Calculated properties

formula, system, theory, remark, result
Cl substituting for Ni at the coincidence interface of NiAl(110) with bcc Ta(110), "one solute atom per 0.70 nm², with Ta strained 0.1% and 0.1% to fit a 2:3 surface-cell match at 0° rotation", r²SCAN, "not checked against measurements; an idealized interface, with no sites tried inside the Ta; the conductor would break within itself first", free-surface segregation energy from a substitutional site in bulk NiAl (negative if bound) (solute on the Ta fracture surface) -6.07 eV
Cu substituting for Al at the coincidence interface of NiAl(110) with O-terminated α-quartz SiO2(0001), "one solute atom per 1.74 nm², matched at 15:8 surface cells, rotated by 30°, SiO2 strained by 2.9% and 0.8%", r²SCAN, "not checked against measurements; an idealized interface, with no sites tried inside the SiO2; the partner has distorted; the conductor would break within itself first; the fracture surfaces are metastable; the bare oxygen-rich face may have a lower form", substitutional-solute segregation energy to the NiAl fracture surface from bulk NiAl (negative for favorable segregation) -0.87 eV